formula & space group & system & theory & remark & substitution energy [eV] \\
\hline
Mo2S3Se & P3m1 & As substituting for S (site 3 of 3), 1 in 12 & PBE+D3(BJ) & - & 1.85 \\
Si2CGe & P1 & As substituting for Ge (site 3 of 3), 1 in 6 & rev-vdW-DF2 & doubtful: it includes the strain energy of another functional's geometry & 0.10 \\
BiFe2O6Sb & No. 146 & substitutional lead impurity at the iron site (6-fold site), 1/8 substitution & GGA-PBE & - & 1.59 \\
Mg2Pt & No. 225 & substitutional tin impurity at the magnesium site, 1/16 substitution & PET-OMAD-S (machine-learned potential) & - & -0.26 \\
SrSi2 & P4132 & Ga substituting for Si, 1 in 16 & PET-OMAD-S (machine-learned potential) & - & -0.08 \\
TaNbN & P31m & O substituting for N (site 1 of 2), 1 in 9 & r²SCAN & - & -0.55 \\
MoSi4Ti2W & No. 25 & substitutional zirconium impurity at the titanium site (next to 4 Mo, 6 Si and 2 Ti), 1/8 substitution & PET-OMat-S (machine-learned potential) & - & 0.43 \\
Ge2SbScTe5 & No. 156 & substitutional indium impurity at the germanium site (site 2 of 2), 1/8 substitution & r²SCAN & doubtful: it includes the strain energy of another functional's geometry & -0.48 \\
SiSn & No. 156 & substitutional bismuth impurity at the tin site (site 1 of 3), 1/12 substitution & DFT-LDA & doubtful: it includes the strain energy of another functional's geometry & 1.00 \\
AlIn5N6 & No. 156 & substitutional lead impurity at the indium site (site 1 of 5), 1/15 substitution & GGA-PBE & doubtful & 1.73 \\
V2CN & P4/mmm & W substituting for V (next to 4 C and 2 N), 1 in 16 & r²SCAN & doubtful & 1.81 \\
AlCu & No. 123 & substitutional silver impurity at the copper site, +1.5% biaxial strain in the (001) plane, 1/16 doping & GGA-PBEsol & - & 0.53 \\